DFT results

r2SCAN shifted to the HSE06 gap predicts that Tm₂S₃ [Pnma] (remark: 4f levels left out) has a theoretical offset of the absorption onset above the band gap of 0.70 eV, a direct-transition absorption onset at α = 10 × 10⁴ cm⁻¹ of 2.89 eV, an α_dir(589 nm) of 1.0 per μm and a η_max of an ideal 0.5 μm thick solar cell (direct transitions only) of 13.8 %.